HCHO* dissociation to CH₂* and O* on the Ru(0001) surface with 1.9 preadsorbed EtCp ligands per nm², slab cell with a surface area of 1.59 nm² by optB88-vdW//rev-vdW-DF2 (remark: the same calculation in rev-vdW-DF2 missed its lab check on clean surfaces' barriers) → ETS − EIS, with the adsorbed reactant as initial state 0.91 eV, reverse barrier referenced to the products adsorbed separately 1.83 eV
dissociation of adsorbed CH₃C into adsorbed CH₂C and H on Mo/Si-terminated tetragonal MoSi₂(110) by RPBE//rev-vdW-DF2 → ETS − EIS, with the adsorbed reactant as initial state 0.82 eV
reaction MoH2Cp2* → MoHCp2* + H* on Mo(111) by rev-vdW-DF2 (remark: this method missed its lab check; it probably has a faster way to split) → ETS − EIS, with the adsorbed reactant as initial state 0.07 eV, ETS − E(gas-phase reactant) -3.64 eV
surface reaction CHCHCHCHCC_ads → CCHCHCHCC_ads + H_ads on single-crystal Cu(111) by rev-vdW-DF2 (remark: this method missed its lab check) → ETS − EIS, with the adsorbed reactant as initial state 0.83 eV
Al(CH₃)(ads) → Al(ads) + CH₃(ads) on Ni(111) by optB88-vdW//rev-vdW-DF2 (remark: the same calculation in rev-vdW-DF2 missed its lab check) → ETS − EIS, with the adsorbed reactant as initial state 1.28 eV
the reaction Al(iPr-amd)(C2H5)* → Al(C2H5)* + iPr-amd* on Al/Ni-terminated NiAl(110), iPr-amd: N,N'-diisopropylacetamidinate by r2SCAN+rVV10//rev-vdW-DF2 (remark: the same calculation in rev-vdW-DF2 missed its lab check) → ETS − EIS, with the adsorbed reactant as initial state 1.08 eV
surface reaction CCO_ads → C2_ads + O_ads on single-crystal Rh(211) by RPBE//rev-vdW-DF2 → ETS − EIS, with the adsorbed reactant as initial state 2.15 eV
the reaction N2H4* → NH2NH* + H* on Ir(111) by rev-vdW-DF2 (remark: this method missed its lab check) → ETS − EIS, with the adsorbed reactant as initial state 0.69 eV, ETS − E(gas-phase reactant) -1.04 eV
SiBr₃CH₃_ad → SiBr₂CH₃_ad + Br_ad on TiSi₂(021) (C49 phase, Si termination, axes b > c > a) by RPBE//rev-vdW-DF2 (remark: the reactant is unbound in this method, so this means little) → ETS − EIS, with the adsorbed reactant as initial state 0.85 eV
dissociation of an adsorbed C6 chain into CCCC* and C2* on the Al/Co-terminated CoAl(110) surface, chain-C6: a chain of bare carbon atoms by optB88-vdW//rev-vdW-DF2 (remark: the same calculation in rev-vdW-DF2 missed its lab check; the barrier may be too low, as DFT didn't follow the whole path) → ETS − EIS, with the adsorbed reactant as initial state 1.48 eV
dissociation of CH₃CHC* into CH₂CHC* and H* on N-terminated ε-TaN(101̄1) by rev-vdW-DF2 (remark: this method missed its lab check) → ETS − EIS, with the adsorbed reactant as initial state 0.69 eV
*Al(CH₃)₂ClF → *Al(CH₃)₂F + *Cl on Al₃Ti(110) (Al-terminated) by rev-vdW-DF2 (remark: this method missed its lab check) → ETS − EIS, with the adsorbed reactant as initial state 0.48 eV
breakdown of CCC already adsorbed on Si-terminated TaSi₂(101̄2) into C2* and adsorbed C by r2SCAN+rVV10//rev-vdW-DF2 (remark: the same calculation in rev-vdW-DF2 missed its lab check; the surface itself rearranges) → ETS − EIS, with the adsorbed reactant as initial state 1.98 eV